First-principles data

Within RPBE, a substitutional hafnium atom (Hf_Ni) in Ni is found to have a local moment of the impurity atom of -0.2 μB and a difference in total spin moment between the defective and perfect supercells, M(defect) − M(perfect) of -3.9 μB. Pd on Co's site in hcp Co in P63/mmc was studied in DFT (PBEsol), where its local moment of the impurity atom equals 0.3 μB and its difference in total spin moment between the defective and perfect supercells, M(defect) − M(perfect) equals -1.1 μB. Mn on Ru's site next to a vacancy of Ru in hcp Ru in P63/mmc (in the lowest form on its migration path) was studied in RPBE, where its local moment of the impurity atom equals 2.6 μB and its difference in total spin moment between the defective and perfect supercells, M(defect) − M(perfect) equals 1.9 μB. Within DFT (r2SCAN), a substitutional vanadium atom in Au (remark: a doubtful electronic state) is found to have a local moment of the impurity atom of 2.5 μB and a difference in total spin moment between the defective and perfect supercells, M(defect) − M(perfect) of 3.2 μB. The titanium–vacancy pair (V_Ag–Ti_Ag) in Ag (lowest-energy structure on the migration pathway) was studied in RPBE, where its local moment of the impurity atom equals 1.3 μB and its difference in total spin moment between the defective and perfect supercells, M(defect) − M(perfect) equals 2.1 μB. A substitutional cobalt atom (Co_Cu) in Cu was studied in RPBE, where its local moment of the impurity atom equals 1.5 μB and its difference in total spin moment between the defective and perfect supercells, M(defect) − M(perfect) equals 1.4 μB. Co on Ti's site in α-Ti in P63/mmc was studied in DFT (PBEsol), where its local moment of the impurity atom equals 0.0 μB and its difference in total spin moment between the defective and perfect supercells, M(defect) − M(perfect) equals 0.0 μB.